With r2SCAN, we obtain for Sr2Be3Al2B2O11 (I-4m2) (spin-paired calculation) a volume of 9.3 Å³ per atom.
With r2SCAN, we obtain for BaMoO3 (P6_3/mmc) a density of 6.72 g/cm³ and an energy above competing phases of 36 meV/atom. When BaMoO3 (cubic perovskite, Pm-3m) is measured, the density is 7.08 g/cm³ (theoretical density).
With a photovoltaic cell's simulation (drift-diffusion, with HSE06's gap and AMSET on r2SCAN's bands), we obtain for NaGaAl2As2Se2 (P-4m2) (light: 520, lifetime: 1, gap: HSE06, bands: semilocal) a cell efficiency under the laser at 520 nm of 50.1 %, an open-circuit voltage under the laser at 520 nm of 1.58 V, a short-circuit current per watt under the laser at 520 nm of 397 mA/W and a fill factor under the laser at 520 nm of 80 %.
Calculations on CdGaAsPo (P3m1) with r2SCAN yield a formation energy of -0.23 eV per atom.
With r2SCAN, we obtain for ScZr3Fe2Ru2Sn4 (Pm) a volume of 19.3 Å³ per atom.
With r2SCAN+rVV10, we obtain for In2SiO3 (Cmc21) a net magnetic moment of 0.00 μB per atom.
With r2SCAN+rVV10, we obtain for BiMnRhSe4 (P2/c) a computed band gap of 0.00 eV.
With r2SCAN+rVV10, we obtain for the (211) face of cadmium telluride (Pa-3) a surface energy of 0.43 J/m².
With r2SCAN, we obtain for In21Ti19N40 (P3) (spin-paired calculation) a volume of 13.0 Å³ per atom.
With r2SCAN+rVV10, we obtain for BiCuVO6 (P21/m) a density of 5.25 g/cm³, an energy above competing phases of 229 meV/atom, a cohesive energy of 4.60 eV/atom and a states at Fermi level of 0.15 per eV per atom.
With r2SCAN, we obtain for TiNbCrMnNi (P1) a largest atomic moment of 3.22 μB, a magnetisation of 0.23 T, a size of the spin polarisation at Fermi level of 1 % and a lead of parallel spins over the best other order of -112 meV per magnetic atom.
Calculations on TlAg2AsS4 (I-42m) with HSE06 yield a computed band gap of 1.92 eV.
With r2SCAN+U, we obtain for Cu2Co3O5 (Pc) a net magnetic moment of 0.00 μB per atom.
Calculations on LiMnAs (P4/nmm) with r2SCAN+rVV10 yield a density of 4.23 g/cm³ and a cohesive energy of 3.41 eV/atom. In experiments on LiMnAs (P4/nmm), the density is 4.02 g/cm³ (LiMnP type, measured density).
With diffusion Monte Carlo on cohesion (with LDA's fixed nodes), we obtain for cubic distrontium silicide (Fm-3m) a cohesive energy by diffusion Monte Carlo of 3.02 eV per atom.
Calculations on TiCu3Au2 (C2/m) with r2SCAN yield a density of 12.30 g/cm³, a cohesive energy of 4.08 eV/atom and a states at Fermi level of 0.378 per eV per atom.
With r2SCAN+rVV10, we obtain for orthorhombic BiSbSe3 (Pnma) a volume of 28.0 Å³ per atom.
Calculations on SnCF8 (Cm) with r2SCAN+rVV10 yield a volume of 13.0 Å³ per atom.
With r2SCAN, we obtain for Sr2Ga3Si4 (Cmc2_1) a density of 3.93 g/cm³, an energy above competing phases of 104 meV/atom, a cohesive energy of 3.72 eV/atom and a states at Fermi level of 0.26 per eV per atom.
Calculations on Sr5As2O2 (Ima2) with r2SCAN yield a volume of 26.9 Å³ per atom.
Calculations on the (100) face of calcium metaborate (P2_1/c) with r2SCAN yield a surface energy of 0.98 J/m².
Calculations on MnZrF8 (Cmmm) with r2SCAN yield a volume of 12.2 Å³ per atom.
Calculations on SrPd2Bi (Pmmn) with r2SCAN+rVV10 yield a density of 8.83 g/cm³, an energy above competing phases of 41 meV/atom, a cohesive energy of 3.98 eV/atom and a states at Fermi level of 0.52 per eV per atom.
With r2SCAN+rVV10, we obtain for Al2RhSe4Br (P21/c) (no spin) a computed least direct gap of 1.30 eV.